Calculations on Ca₃AlSb₃ in Pnma with r²SCAN+rVV10 yield a heat of formation of -1.02 eV atom⁻¹.